Calculated properties

Task: estimate the B3LYP-D4/C-PCM with no outer waters result for the aqueous species Pb(C<sub>3</sub>H<sub>4</sub>N<sub>2</sub>)(H<sub>2</sub>O)<sub>3</sub>²⁺ (distorted seesaw, singlet, ligand bound by 1 ring N, protonated at ring N; ligand, in any protonation state: imidazole).
Answer: Pb–N(ring) bond length 2.414 angstrom, shortest lead–water bond length 2.485 angstrom and longest Pb–OH2 bond length 2.589 angstrom